Computed values

Q: What does r2SCAN give for an O atom (bonded to 1 In, 1 Ga and 2 Zn; to 1 In, 1 Ga and 1 Zn without the defect; 3.62 Å from the defect) at interstitial H (charge +1; as a hydroxyl; nearest metals Ga at 2.4 Å, Zn at 2.6 Å, Ga at 2.6 Å, Ga at 3.1 Å and Zn at 3.1 Å) in amorphous InGaZnO4 (remark: not checked against measurements; a learned potential made the glass; without the cell's charged background, about 0.2 eV higher per unit of positive charge; with the core hole its sign may differ)?
A: The initial-state O 1s binding-energy shift (relative to its element's mean in the defect-free film) is 0.61 eV and the initial-state O 1s binding-energy shift (relative to the same atom without the defect) is 0.34 eV.